DFT results

* amorphous InGaZnO4 (cooled at 3 K/ps), Ga atom (bonded to 4 O; 3.39 Å from the defect) at an O vacancy holding one H (charge -1; as H on metal; the missing O was bonded to 1 In, 1 Ga and 2 Zn; nearest metals Ga at 1.2 Å, Ga at 1.7 Å, Ga at 2.8 Å, Zn at 3.0 Å and In at 3.3 Å): HSE06 on r2SCAN geometries (remark: such values missed their lab check; a learned potential made the glass; it may ionize in a larger cell; metals trap two of the electrons, and in HSE06 such forms are almost never as stable as charge +1) ⁷¹Ga quadrupolar coupling constant C_Q -11.2 MHz
* a-InGaZnO (In:Ga:Zn = 2:2:1), Ga atom (bonded to 5 O; 3.82 Å from the defect) at interstitial H (charge -1; as a hydroxyl; nearest metals Zn at 2.4 Å, Ga at 2.5 Å, In at 2.5 Å, In at 3.0 Å and Ga at 3.2 Å): LAK on r2SCAN geometries (remark: such values missed their lab check; a learned potential made the glass; it may ionize in a larger cell; metals trap two of the electrons, and in HSE06 such forms are almost never as stable as charge +1) ⁷¹Ga quadrupolar coupling constant C_Q -9.8 MHz
* a-InGaZnO (In:Ga:Zn = 1:3:6), Ga atom (bonded to 4 O; 3.59 Å from the defect) at an O vacancy holding one H (charge +1; as H on metal; the missing O was bonded to 1 Ga and 3 Zn; nearest metals Zn at 1.7 Å, Zn at 1.9 Å, Zn at 2.2 Å, Ga at 2.9 Å and Zn at 2.9 Å): r²SCAN (remark: such values missed their lab check; a learned potential made the glass) ⁷¹Ga quadrupolar coupling constant C_Q 11.6 MHz, EFG tensor asymmetry 0.14
* amorphous In-Ga-Zn oxide (In:Ga:Zn = 3:1:2), Ga atom (bonded to 4 O at 1.81 to 1.88 Å) (the lower in coupling of 2 such), defect-free, quenched sample 4: r²SCAN (remark: such values missed their lab check; a learned potential made the glass) ⁷¹Ga quadrupolar coupling constant C_Q 13.3 MHz, EFG tensor asymmetry 0.89
* amorphous In-Ga-Zn oxide (In:Ga:Zn = 1:3:2), Ga atom (neighbours O at 1.86, 1.93, 1.96 and 2.06 Å; H at 1.76 and 2.15 Å; nearest metal Zn at 2.86 Å; 1.76 Å from the defect) at an O vacancy holding two H (charge 0; as two H on metals; the missing O was bonded to 2 In and 1 Ga; nearest metals In at 1.8 Å, Ga at 1.8 Å, In at 2.3 Å, Ga at 3.1 Å and Ga at 3.2 Å): HSE06 on r2SCAN geometries (remark: such values missed their lab check; a learned potential made the glass) ⁷¹Ga quadrupolar coupling constant C_Q -8.5 MHz, EFG tensor asymmetry 0.46
* amorphous Ga-Zn oxide (Ga:Zn = 5:1), Ga atom (bonded to 5 O; 3.81 Å from the defect) at interstitial H (charge -1; as H on metal; nearest metals Ga at 1.6 Å, Ga at 2.4 Å, Ga at 2.9 Å, Ga at 3.0 Å and Zn at 3.1 Å): r²SCAN (remark: such values missed their lab check; a learned potential made the glass; usually not the lowest form at this charge) ⁷¹Ga quadrupolar coupling constant C_Q 25.7 MHz, EFG tensor asymmetry 0.37
* Ga$_2$O$_3$ in the amorphous phase, Ga atom (bonded to 6 O; 3.47 Å from the defect) at an O vacancy holding one H (charge -1; as H on metal; the missing O was bonded to 3 Ga; nearest metals Ga at 1.3 Å, Ga at 1.6 Å, Ga at 2.6 Å, Ga at 3.5 Å and Ga at 3.5 Å): HSE06 on r2SCAN geometries (remark: such values missed their lab check; a learned potential made the glass; metals trap two of the electrons, and in HSE06 such forms are almost never as stable as charge +1) ⁷¹Ga quadrupolar coupling constant C_Q -7.8 MHz
* a-InGaZnO (In:Ga:Zn = 1:1:4), Ga atom (bonded to 4 O; 3.56 Å from the defect) at interstitial H (charge -1; as H on metal; nearest metals Zn at 1.7 Å, In at 1.9 Å, Zn at 2.5 Å, In at 2.9 Å and Zn at 3.2 Å): r²SCAN (remark: such values missed their lab check; a learned potential made the glass; usually not the lowest form at this charge) ⁷¹Ga quadrupolar coupling constant C_Q 11.8 MHz, EFG tensor asymmetry 0.73
* a-InGaZnO (In:Ga:Zn = 2:1:1), Ga atom (neighbours O at 1.82, 1.85 and 1.92 Å; H at 1.61 Å; nearest metal Zn at 2.79 Å; 1.61 Å from the defect) at an O vacancy holding one H (charge +1; as H on metal; the missing O was bonded to 1 Ga and 2 Zn; nearest metals Ga at 1.9 Å, Zn at 2.0 Å, Zn at 2.8 Å, Zn at 3.0 Å and Zn at 3.3 Å): LAK on r2SCAN geometries (remark: such values missed their lab check; a learned potential made the glass) ⁷¹Ga quadrupolar coupling constant C_Q 18.6 MHz, EFG tensor asymmetry 0.17
* amorphous In-Ga-Zn oxide (In:Ga:Zn = 5:1:3), Ga atom (bonded to 4 O; 3.13 Å from the defect) at an O vacancy (charge +2; the missing O was bonded to 2 In and 2 Zn; nearest metals Zn at 2.3 Å, In at 2.6 Å, Zn at 2.8 Å, In at 2.8 Å and Ga at 3.1 Å): HSE06 on r2SCAN geometries (remark: such values missed their lab check; a learned potential made the glass; includes a lasting rearrangement of the glass) ⁷¹Ga quadrupolar coupling constant C_Q 10.7 MHz
* a-InGaZnO (In:Ga:Zn = 4:2:3), Ga atom (bonded to 5 O; to 4 O without the defect; 3.28 Å from the defect) at an O vacancy holding one H (charge -1; as H on metal; the missing O was bonded to 2 In and 1 Zn; nearest metals In at 1.7 Å, In at 2.1 Å, Zn at 2.1 Å, In at 3.4 Å and In at 3.5 Å): r²SCAN (remark: such values missed their lab check; a learned potential made the glass; metals trap two of the electrons, and in HSE06 such forms are almost never as stable as charge +1; the sign means little, as η is near 1) ⁷¹Ga quadrupolar coupling constant C_Q 17.3 MHz, EFG tensor asymmetry 0.99
* a-InGaZnO (In:Ga:Zn = 1:1:2), Ga atom (bonded to 4 O; 2.82 Å from the defect) at interstitial H (charge -1; as H on metal; nearest metals Zn at 1.6 Å, Zn at 1.9 Å, Zn at 2.6 Å, Ga at 2.8 Å and Zn at 3.2 Å): HSE06 on r2SCAN geometries (remark: such values missed their lab check; a learned potential made the glass; usually not the lowest form at this charge) ⁷¹Ga quadrupolar coupling constant C_Q 17.6 MHz
* a-InGaZnO (In:Ga:Zn = 3:2:1), Ga atom (neighbours O at 1.85, 1.85 and 1.89 Å; H at 1.60 Å; nearest metal Ga at 3.03 Å; 1.6 Å from the defect) at an O vacancy holding one H (charge +1; as H on metal; the missing O was bonded to 2 In, 1 Ga and 1 Zn; nearest metals Ga at 1.9 Å, Zn at 2.5 Å, In at 2.7 Å, In at 3.1 Å and In at 3.6 Å): LAK on r2SCAN geometries (remark: such values missed their lab check; a learned potential made the glass) ⁷¹Ga quadrupolar coupling constant C_Q 22.2 MHz, EFG tensor asymmetry 0.21
* a-InGaZnO (In:Ga:Zn = 4:1:1), Ga atom (bonded to 4 O at 1.83 to 1.92 Å), melt-quench model no. 4, without defects: r²SCAN (remark: such values missed their lab check; a learned potential made the glass) ⁷¹Ga quadrupolar coupling constant C_Q 27.5 MHz, EFG tensor asymmetry 0.40
* amorphous gallium zinc oxide with an atomic Ga:Zn ratio of 1:2, Ga atom (bonded to 4 O; 3.35 Å from the defect) at interstitial H (charge -1; as a hydroxyl; nearest metals Ga at 2.4 Å, Zn at 2.5 Å, Zn at 2.5 Å, Zn at 2.6 Å and Zn at 3.0 Å): HSE06 on r2SCAN geometries (remark: such values missed their lab check; a learned potential made the glass; it may ionize in a larger cell; metals trap two of the electrons, and in HSE06 such forms are almost never as stable as charge +1; the sign means little, as η is near 1) ⁷¹Ga quadrupolar coupling constant C_Q -12.4 MHz
* amorphous indium gallium oxide with an atomic In:Ga ratio of 1:1, Ga atom (neighbours O at 1.84, 1.95, 1.97, 1.98 and 2.02 Å; nearest metal Ga at 2.82 Å; 2.48 Å from the defect) at an O vacancy (charge +2; the missing O was bonded to 1 In and 3 Ga; nearest metals In at 2.0 Å, Ga at 2.3 Å, Ga at 2.5 Å, Ga at 2.6 Å and Ga at 2.9 Å): r²SCAN (remark: such values missed their lab check; a learned potential made the glass) ⁷¹Ga quadrupolar coupling constant C_Q 25.4 MHz, EFG tensor asymmetry 0.68